Electrons in CuInS2 (space group R3m) was studied in HSE06 + SOC, where its Seebeck coefficient at 600 K (doping 1e+18 per cm³) equals -41 μV/K, its Seebeck coefficient at 600 K (doping 1e+19 per cm³) equals -72 μV/K and its Seebeck coefficient at 600 K (doping 1e+20 per cm³) equals -61 μV/K.
Within HSE06 + SOC, holes in Ga4SnSb2Te (space group I-42m) is found to have a Seebeck coefficient at 600 K (doping 1e+18 per cm³) of 496 μV/K, a Seebeck coefficient at 600 K (doping 1e+19 per cm³) of 302 μV/K, a Seebeck coefficient at 600 K (doping 1e+20 per cm³) of 137 μV/K and a Seebeck coefficient at 600 K (doping 1e+21 per cm³) of 54 μV/K.